Simulation summary

[HSE06+D3] rhombohedral MgS₂C₂O₆F₆ [R3̄], nanosheet, 2 layers: cleaving energy = 0.09 J m-2
[MACE-MPA-0 (machine-learned potential)] SrMgAlSn2 [I-4m2], neutral N interstitial, 45-atom cell, from the pure elements: defect formation enthalpy ΔH_f = -0.35 eV